DFT results

Q: What does RPBE//r²SCAN+rVV10 give for the reaction InCl2* + F* + HCl(g) → InCl3* + HF(g) at a top In atom (originally bonded to 3 O and 3 F) on fluorinated bixbyite In2O3(111), with 3.4 F per nm² (1.78 nm² cell) (remark: not checked against measurements; a state may be metastable)?
A: The reaction energy of the ligand's uptake is -0.08 eV.

Task: estimate the HSE06-D3(BJ)//r²SCAN+rVV10 result for the reaction Al* + PMe3(g) → Al(PMe3)* at a top Al atom (originally bonded to 2 O and 2 F) on amorphous Al2O3 with 7.2 F/nm² (1.11 nm² cell) (remark: not checked against measurements; one patch of a glass that a learned potential made; the surface is metastable, as it has a lower form).
Answer: reaction energy of the ligand's uptake -1.79 eV

Q: What does ωB97M-V//r²SCAN+rVV10 give for the reaction Sc* + F* + CH4(g) → Sc(CH3)* + HF(g) at a top Sc atom (originally bonded to 6 F) on ScF3(100) at its sixfold site (1.62 nm² cell) (remark: not checked against measurements)?
A: The reaction energy of the ligand's uptake is 2.61 eV.

Task: estimate the r²SCAN+rVV10 result for the reaction HfCl3* + F* + SiCl4(g) → HfCl4* + SiFCl3(g) at the added Hf atom (originally bonded to 6 F) on HfF4(100) + 1 HfF4 unit (1.52 nm² cell) (remark: not checked against measurements; a state may be metastable).
Answer: reaction energy of the ligand's uptake -0.12 eV

Q: What does r²SCAN+rVV10 give for the reaction HfBr* + Cl* + HBr(g) → HfBr2* + HCl(g) at a top Hf atom (originally bonded to 4 O and 3 Cl) on chlorinated monoclinic HfO2(-111) surface at a Cl coverage of 9.2 nm⁻² (1.31 nm² cell) (remark: not checked against measurements; includes the strain of a crowded layer; may include a rearrangement of the surface)?
A: The reaction energy of the ligand's uptake is 0.01 eV.

Q: What does HSE06-D3(BJ)//r²SCAN+rVV10 give for the reaction Ga(HCOO)* + F* + HCOOH(g) → Ga(HCOO)2* + HF(g) at a top Ga atom (originally bonded to 3 F and 2 O) on fluorinated β-phase Ga2O3(010) with 11.6 F per square nanometre (1.37 nm² cell) (remark: not checked against measurements; the surface is metastable, as it has a lower form)?
A: The reaction energy of the ligand's uptake is -0.48 eV.

Q: What does ωB97M-V//r²SCAN+rVV10 give for the reaction Al(py)* + pyridine(g) → Al(py)2* (py = pyridine) at the added Al atom (originally bonded to 5 F) on α-AlF3(01-12) decorated with a single added AlF3 unit (1.92 nm² cell) (remark: not checked against measurements; a state may be metastable; crowded by its periodic images)?
A: The reaction energy of the ligand's uptake is -1.81 eV.

Q: What does ωB97M-V//r²SCAN+rVV10 give for the reaction Ga(NH3)* + NH3(g) → Ga(NH3)2* at a top Ga atom (originally bonded to 5 F) on GaF3(01-12) at its fivefold site (2.01 nm² cell) (remark: not checked against measurements; a state may be metastable)?
A: The reaction energy of the ligand's uptake is -0.29 eV.

Task: estimate the r²SCAN+rVV10 result for the reaction NiI* + Cl* + HI(g) → NiI2* + HCl(g) at a top Ni atom (originally bonded to 5 Cl) on NiCl2(10-14) (1.44 nm² cell) (remark: not checked against measurements).
Answer: reaction energy of the ligand's uptake -0.11 eV

Task: estimate the r²SCAN+rVV10 result for the reaction Zn(CO)* + CO(g) → Zn(CO)2* at a top Zn atom (originally bonded to 4 F and 1 O) on fluorinated wurtzite ZnO (10-10) surface with an F coverage of 11.9 nm⁻² (1.34 nm² cell) (remark: not checked against measurements; a state may be metastable; the surface is metastable, as it has a lower form).
Answer: reaction energy of the ligand's uptake -0.69 eV

Q: What does HSE06-D3(BJ)//r²SCAN+rVV10 give for the reaction Hf(CF3COO)* + F* + CF3COOH(g) → Hf(CF3COO)2* + HF(g) at a top Hf atom (originally bonded to 6 F) on HfF4(100) (1.52 nm² cell) (remark: not checked against measurements)?
A: The reaction energy of the ligand's uptake is -0.40 eV.

Task: estimate the ωB97M-V//r²SCAN+rVV10 result for the reaction Zr(CH3)* + F* + CH4(g) → Zr(CH3)2* + HF(g) at a top Zr atom (originally bonded to 6 F) on β-phase ZrF4(-111) (1.80 nm² cell) (remark: not checked against measurements).
Answer: reaction energy of the ligand's uptake 2.93 eV

Task: estimate the rev-vdW-DF2//r²SCAN+rVV10 result for the reaction Si* + F* + CH4(g) → Si(CH3)* + HF(g) at a top Si atom (originally bonded to 3 O and 1 F) on amorphous SiO2 with 4.1 F per nm² (1.45 nm² cell) (remark: not checked against measurements; one patch of a glass that a learned potential made).
Answer: reaction energy of the ligand's uptake 1.34 eV

Q: What does r²SCAN+rVV10 give for the reaction HfH* + F* + SiH4(g) → HfH2* + SiH3F(g) at a top Hf atom (originally bonded to already come out onto the surface, 6.3 Å from its site, and has 6 F) on F-covered monoclinic HfO2(-111), 18.3 F atoms/nm² (in a rebuilt form of the surface, 1.31 nm² cell) (remark: not checked against measurements; the surface has many rebuilt forms, and lower ones may exist; the surface is metastable, as it has a lower form)?
A: The reaction energy of the ligand's uptake is 1.04 eV.